Crystal	System	Theory	Remark	Minimum harmonic wavenumber among the band's modes [cm-1]	Harmonic wavenumber of the highest mode in the band [cm-1]	ω_harm for an E-field along the surface normal [cm-1]	Harmonic vibrational frequency (E ∥ surface) [cm-1]
α-cristobalite SiO₂(101) surface with 4.9 single silanol groups per nm²	band of the antisymmetric C-H stretch of CH3 bonded to C (2 modes per cell) at the reacting site after the step O-H* + Si(nPr)(OMe)3 → O-Si(nPr)(OMe)2* + MeOH, in-plane cell area of 1.6 nm²	r²SCAN+rVV10	such values missed their lab check in r2SCAN+rVV10; the product may have lower forms	3080	3098	3082	3094
Si(100)-2×1 saturated with one OH and one H per dimer (OH groups aligned on one side of the row)	band of the rock of CH3 bonded to C (mixed with the rock of CH3 bonded to N; C-C stretch of CH3 bonded to C; the highest in wavenumber of 3 such; 4 modes per cell) at the reacting site after the step O-H* + Hf(NEtMe)4 → O-Hf(NEtMe)3* + HNEtMe, in-plane cell area of 1.2 nm²	r²SCAN+rVV10	the product may have lower forms	1075	1106	1094	1087